DFT results

Crystal & Symmetry & System & Theory & Remark & Result \\
\hline
amorphous GaZnO_x (Ga/Zn = 2/1) & - & Ga atom (bonded to 4 O; 2.12 Å from the defect) at an O vacancy (charge +2; the missing O was bonded to 2 Ga and 1 Zn; nearest metals Ga at 1.9 Å, Ga at 2.1 Å, Zn at 2.5 Å, Ga at 3.4 Å and Ga at 3.5 Å) & LAK on r²SCAN geometries & such values missed their lab check; a learned potential made the glass & ⁷¹Ga quadrupolar coupling constant C_Q -24.3 MHz \\
amorphous indium gallium zinc oxide with an atomic ratio of In:Ga:Zn = 4:1:1 & - & O atom (bonded to 3 In; 3.07 Å from the defect) at an O vacancy holding one H (charge -1; as H on metal; the missing O was bonded to 4 In; nearest metals In at 1.9 Å, In at 1.9 Å, In at 2.2 Å, In at 2.7 Å and In at 3.9 Å) & HSE06 on r²SCAN geometries & such values missed their lab check; a learned potential made the glass; it may ionize in a larger cell; metals trap two of the electrons, and in HSE06 such forms are almost never as stable as charge +1 & ¹⁷O quadrupolar coupling constant C_Q 5.58 MHz \\
Pt on Si's site near the interface of SiO2 on Si0.75Ge0.25(001) strained to Si & - & in the Si$_{0.75}$Ge$_{0.25}$, 3.4 Å away from interface 1 & HSE06 & one site in one model; shallow levels aren't counted & lowest-energy charge state with the Fermi level at the Si$_{0.75}$Ge$_{0.25}$ valence band edge 0.00 e; q(E$_{F}$ = E$_{CBM}$), Si$_{0.75}$Ge$_{0.25}$ -1 e \\
the aqueous cleavage of the Hf-O bond of Hf(OH)3-OY(OH)2(H2O) (a cluster model of doped or mixed HfO2) by acid hydrolysis with H3O⁺ & - & 3 further explicit waters, etchant at 1 mol/L, hydrolysis & LC-ωPBE-D3(BJ)/SMD//B3LYP-D4 & this method missed its lab check; includes the metal's uptake of water; the metal may hold too few waters; forms with a further bridge, which can be much lower, were left out & ΔG of the reactant complex vs. separated reactants (25 °C) -149.5 kJ mol⁻¹ \\
adsorbed SiH$_{3}$SiH$_{2}$SiH$_{2}$ on Si-terminated Mo$_{3}$Si(110) carrying 8.9 pre-adsorbed Cl per nm² & - & periodic surface cell of 1.35 square nanometres & r²SCAN+rVV10//rev-vdW-DF2 & the same calculation in rev-vdW-DF2 missed its lab check on clean surfaces; the surface itself rearranges; the layer rearranges into a higher form than its reference, and a lower one may exist; an adsorbed state may be short-lived & formation energy w.r.t. SiH$_{4}$(g) + H$_{2}$(g) 0.37 eV \\
oxidative addition reaction Ir(Me-amd)(CO)(g) + CH$_{4}$(g) → IrH(Me-amd)(CH$_{3}$)(CO)(g) & - & Me-amd: N,N'-dimethylacetamidinate & ωB97M-V//ωB97X-D3(BJ) & - & ratio of the Eckart tunneling-corrected to the uncorrected rate constant for the highest TS at 100 °C 1; ratio of the Eckart tunneling-corrected to the uncorrected rate constant for the highest TS at 200 °C 1; ratio of the Eckart tunneling-corrected to the uncorrected rate constant for the highest TS at 300 °C 1; ratio of the Eckart tunneling-corrected to the uncorrected rate constant for the highest TS at 400 °C 1 \\
Ni on Si's site near the interface of pseudomorphic Si0.75Ge0.25 on Si(001) & - & 2.1 Å into the Si0.75Ge0.25 from interface 1, at a site bonded to 4 Si & HSE06 & one site in one model & net spin polarization N↑ − N↓ in charge state +1 1 μB; d(Ni–Si), shortest bond of the Ni atom, q = +1 2.263 Å; IAO-based partial atomic charge on Ni at total charge +1 0.37 e; highest Hirshfeld atomic spin density, on Ni, q = +1 0.27 μB \\
Si$_{2}$N$_{2}$O & Cmc2$_{1}$, #36 & Cr$_\text{i}$ diffusion, path: the lowest for long-range travel along one line, charge +2 & r2SCAN & a rival form or path lies close; not checked against measurements & migration volume (positive if pressure raises the barrier) 0.1 Å3 \\
HfSiO4 & I41/amd & F on O's site next to Y on Hf's site, charge -1, spin 1/2, about Cs symmetry, nucleus: O with 1 Si at 1.63 Å and 2 Hf at 2.10 to 2.16 Å, 1.63 Å from the atom with the most spin & PBEsol on HSE06 geometries & this charge is never the stable one & isotropic hyperfine parameter a for ¹⁷O -94.1 MHz; ¹⁷O dipolar hyperfine coupling T (A∥ = a$_{iso}$ + 2T) -9.27 MHz; electric quadrupole interaction constant eQV_zz/h of O-17 -2.40 MHz; atomic spin population (Voronoi partitioning) 0.071 electrons \\
subsurface Cl interstitial in CoSi$_{2}$(110) (Co/Si termination) & - & 1.2 Cl/nm², most stable site at depth ≤ 2.15 Å & RPBE on rescaled rev-vdW-DF2 geometries & the same calculation in rev-vdW-DF2 missed its lab check on pure metals; metastable, as a structure with a displaced host atom lies over 1 eV lower & energy of absorption per Cl atom from HCl gas, releasing ½ H$_{2}$ gas (negative for exothermic uptake) 5.78 eV; energy relative to the Cl adatom 6.45 eV \\
α-cristobalite SiO2(101) with 4.9 single silanols per nm² & - & etch step (*O)3SiF + HCl(g) + NH3(g) → (*O)2SiClF + *OH + NH3(g) (HCl breaking the Si-O back bond, with NH3 as the proton's relay), 1.63 nm² cell & HSE06-D3(BJ)//r²SCAN+rVV10 with a ωB97M-V cluster correction & not checked against measurements & ΣE(isolated products) − ΣE(isolated reactants) 0.72 eV \\
amorphous In-Zn oxide (In:Zn = 5:1) & - & O atom (neighbours Zn at 1.89 Å (which has 4 O), In at 2.07 Å (5 O), In at 2.14 Å (5 O), In at 2.34 Å (4 O); 2.79 Å from the defect) at an O vacancy (charge 0; the missing O was bonded to 3 In; nearest metals In at 1.5 Å, In at 1.9 Å, In at 2.7 Å, In at 2.8 Å and Zn at 2.9 Å), 1 eV broadening, energy scale calibrated to ZnO's measured peak & LAK with a full core hole on r²SCAN geometries & such values missed their lab check; a learned potential made the glass & X-ray absorption onset E$_{onset}$ at the O K edge (0.25 Mb criterion) 531.36 eV; absorption-weighted mean photon energy ⟨E⟩ at the O K edge from 528 to 548 eV 538.56 eV; oxygen K-edge absorption peak energy (1st of 2 peaks) 534.8 eV; O K-edge photoabsorption peak location (no. 2 of 2) 538.1 eV \\